| crystal | symmetry | system | method | remark | energy of substitution [eV] |
|---|---|---|---|---|---|
| V$_8$Ti$_3$Zr | P3m1, No. 156 | Hf dopant on a vanadium site (Hf$_{\mathrm{V}}$) (site 1 of 4), 1 in 24 | MACE-MPA-0 (machine-learned potential) | - | 1.00 |
| A15 Nb$_3$Si | Pm$\bar{3}$n, No. 223 | Cu dopant on a Nb site (Cu$_{\mathrm{Nb}}$), 1 in 24 | HSE06 | - | 0.52 |
| PtBaAs$_2$O$_8$ | P$\bar{3}$, No. 147 | Mo dopant on an As site (Mo$_{\mathrm{As}}$), 1 in 6 | PBEsol | - | -1.86 |
| Ta$_3$B$_2$ | P4/mbm, No. 127 | Na dopant on a Ta site (Na$_{\mathrm{Ta}}$) (12-fold site), 1 in 18 | BLYP | doubtful: it includes the strain energy of another functional's geometry | 3.42 |